Simulation summary

rhombohedral Sc₂O₃ (scandium oxide) (space group R3̄c), partner: Ag(001), face: (0 1 2); DFT-r2SCAN; work of adhesion to Ag(001) by r2SCAN 0.57 J/m²; wetting ratio with Ag(001) by r2SCAN 0.29; energy of the interface with Ag(001) by r2SCAN 1.78 J/m²
rhombohedral Mg₃MoO₆ (space group R3); DFT-r2SCAN; work of adhesion to Ag(001) by r2SCAN 0.60 J/m²
trigonal CdZn₄S₅ (space group P3m1); DFT-r2SCAN; work of adhesion to Ag(001) by r2SCAN 0.58 J/m²
B1 strontium oxide; DFT-r2SCAN; work of adhesion to Ag(001) by r2SCAN 0.37 J/m²; energy of the interface with Ag(001) by r2SCAN 1.25 J/m²; wetting ratio with Ag(001) by r2SCAN 0.19
orthorhombic CaSc₂O₄ (calcium scandate) (space group Pnma); DFT-r2SCAN; work of adhesion to Ag(001) by r2SCAN 0.39 J/m²
rosiaite-type lead metaantimonate; DFT-r2SCAN; work of adhesion to Ag(001) by r2SCAN 0.14 J/m²; energy of the interface with Ag(001) by r2SCAN 1.28 J/m²; wetting ratio with Ag(001) by r2SCAN 0.07
monoclinic Lu₂MoO₆ (space group C2/c); DFT-r2SCAN; work of adhesion to Ag(001) by r2SCAN 0.19 J/m²
half-Heusler ScPtSb; DFT-r2SCAN; work of adhesion to Ag(001) by r2SCAN 1.33 J/m²; energy of the interface with Ag(001) by r2SCAN 1.07 J/m²; wetting ratio with Ag(001) by r2SCAN 0.66
Ti3GeO8 (space group C222); DFT-r2SCAN; work of adhesion to Ag(001) by r2SCAN 0.32 J/m²
MgCdZn2S4 (space group I-4), partner: Ag(001); DFT-r2SCAN; work of adhesion to Ag(001) by r2SCAN 0.51 J/m²; wetting ratio with Ag(001) by r2SCAN 0.25
brannerite-type zinc metavanadate; DFT-r2SCAN; work of adhesion to Ag(001) by r2SCAN 0.46 J/m²; energy of the interface with Ag(001) by r2SCAN 1.29 J/m²; wetting ratio with Ag(001) by r2SCAN 0.23